First-principles data

crystal & symmetry & theory & shear modulus (Hill average) [GPa] & Young's modulus (Hill average) [GPa] \\
\hline
Mg2Sn2STe3 & Pmmm, no. 47 & PET-MAD-S 1.6 (machine-learned potential) & 29.34 & 72.89 \\